Computed values

Q: What does PET-OMat-S (machine-learned potential) give for Ti3HfCN3 [P4/mmm] (+3% uniaxial strain along [110])?
A: The V/N is 11 A^3/atom.

Task: estimate the MACE-MPA-0 (machine-learned potential) result for BaNi2Si [P63/mmc, no. 194].
Answer: V/N 20 A^3/atom

Task: estimate the rev-vdW-DF2 result for HgPbSe2 [Amm2, no. 38].
Answer: V/N 26 A^3/atom

Task: estimate the HSE06+D3 result for HfTiSnS6 [R-3] (R-3 order with 100% unlike pairs).
Answer: V/N 22 A^3/atom

Q: What does rVV10 give for PtS2Se2Ti [P-3m1, no. 164] (-2.25% (11-20) biaxial strain)?
A: The V/N is 21 A^3/atom.

Task: estimate the r²SCAN-L result for Ga2SiSe [Aem2].
Answer: V/N 23 A^3/atom

Task: estimate the DFT (PBEsol) result for B2Co9Ge4 [I-42m, no. 121] (uniaxial strain ∥ [001]: +1.5%).
Answer: V/N 11 A^3/atom

Task: estimate the DFT (PBEsol) result for In3Ni5 [Cmmm, no. 65] (+0.8% (010) biaxial strain).
Answer: V/N 14 A^3/atom